According to r2SCAN, TaFe2 in P63/mmc has a unscreened plasma energy of free electrons of 2.98 eV, a lowest plasmon of 20.92 eV, a sunlight absorbed by an opaque piece of 39 %, a daylight through a 10 nm film of 13 %, a width of hyperbolic range of 0.00 eV and a mean interband ε2 from 800 to 2500 nm of 44.

According to r2SCAN, Rh3PtGa2 in P2/m has a resistivity times mean free path along worst axis of 13.7 ×10⁻¹⁶ Ω m².

At the r²SCAN+rVV10 level, In7Te10 in R32 shows a band centre from the valence band top (filled shells, Te 5p) of -2.24 eV.

According to r2SCAN, LaMg2P2 in P-3m1 (remark: metallic, and in good metals electrons carry most of the heat) has a bulk over shear modulus of 1.50, a longitudinal sound speed of 6.10 km/s, a transverse sound speed of 3.62 km/s, a mean sound speed of 4.01 km/s, a Debye temperature of 424 K and a minimum lattice thermal conductivity of 0.94 W/(m K).

At the r2SCAN level, Sc2Al2Ge2C in I4/mmm shows a volume of 16 Å³ per atom.

At the r2SCAN level, MnPt9Sb2 in P4/mmm shows a volume of 16 Å³ per atom.

According to r2SCAN, LaRh2Al3 in Cmcm has a density of 6.39 g/cm³.

According to r2SCAN, Y2TaRh4Ge3 in P-4m2 has a mean Bader basin volume (Y) of 15.4 Å³, a mean Bader basin volume (Ta) of 15.9 Å³, a mean Bader basin volume (Rh) of 20.5 Å³ and a mean Bader basin volume (Ge) of 16.7 Å³.

At the r2SCAN level, La4Ni3Cu in Pmm2 shows a unscreened plasma energy of free electrons of 3.93 eV, a least unscreened plasma energy over polarisations of 3.10 eV, a lowest plasmon of 11.51 eV, a plasmonic quality −ε1/ε2 at 633 nm of 0.16, a sunlight absorbed by an opaque piece of 40 % and a daylight through a 10 nm film of 24 %.

According to r2SCAN, Ca2Au3Zn4Sn in P-4m2 has a unscreened plasma energy of free electrons of 5.36 eV, a least unscreened plasma energy over polarisations of 2.95 eV, a lowest plasmon of 10.98 eV, a plasmonic quality −ε1/ε2 at 633 nm of 0.56, a sunlight absorbed by an opaque piece of 28 % and a daylight through a 10 nm film of 25 %.

According to r²SCAN+U, Ag3CoF6 in Immm has a hole mass (along c) of 1.0 m_e, a hole mass (along b) of 3.0 m_e and a hole mass (along a) of 3.5 m_e.

According to r2SCAN, LiAcAsH in P4/nmm has an electron density of states mass of 0.65 m_e, an effective density of conduction states at 300 K of 1.3e+19 per cm³, a distance to the next conduction band of 1.19 eV, a hole mass of 0.51 m_e, a hole density of states mass of 0.84 m_e and an effective density of valence states at 300 K of 1.9e+19 per cm³.